Compound, Space group, System, Method, Energy relative to the unstrained cell [meV/atom], "Uniaxial stress, positive in tension [GPa]"
LiNbO3-type SnZnO3, "R3c, rhombohedral", "+4.5% [1-100] uniaxial strain, lateral dimensions fixed", DFT-r2SCAN, 21.91, 13.26